crystal, symmetry, case, method, result
monoclinic Li6PdV2F18, #5, -, DFT (r2SCAN), largest local spin magnetic moment μ_spin 0.960 μB
monoclinic Na2CoS2O6, #12, -, PBE+U, largest local spin magnetic moment μ_spin 2.740 μB
Mg4V6O13, C2, -, PBE+U, largest local spin magnetic moment μ_spin 2.290 μB
orthorhombic Li2Ni2F7, #46, -, DFT (r2SCAN), largest local spin magnetic moment μ_spin 2.140 μB
orthorhombic Cs7CrAs4, #31, -, DFT-PBE, largest local spin magnetic moment μ_spin 0.000 μB
Cr4S3OBr4, -, "ultrathin sheet, ε_biax = +0.5% in plane", DFT-PBEsol, "largest local spin magnetic moment μ_spin 2.780 μB; E_strain 0.385 meV atom⁻¹; average in-plane stress σ2D (+ tensile, − compressive) 0.593 N/m"
CrI3, -, sheet, DFT (LDA), largest local spin magnetic moment μ_spin 2.820 μB
Eu2Rh3Zn2Al7, Cmcm, -, PBE+U, largest local spin magnetic moment μ_spin 6.700 μB
cubic TlAu2CrF6, #225, -, PBE+U, largest local spin magnetic moment μ_spin 2.920 μB
rhombohedral VAl3O6, #146, under biaxial strain of -3% in the (0001) plane, DFT-PBEsol, largest local spin magnetic moment μ_spin 1.806 μB
hexagonal YMnSe3, #194, -, DFT-PBEsol, largest local spin magnetic moment μ_spin 3.725 μB
PbVO3, P4mm, -, DFT-PBE, largest local spin magnetic moment μ_spin 0.925 μB